Computed values

According to vdW-DF, Re substituting for Sb (5-fold site) in stibnite Sb2S3 (Pnma) (1 in 16) has a net spin moment of the cell of 2 μB and a largest spin moment on one atom of 1.219 μB. At the WC level, the (100) surface of AlFeLa2O6 (I4/m, #87) (5.4-Å-thick slab) (remark: not the ground state) shows an ionization energy of 4.29 eV.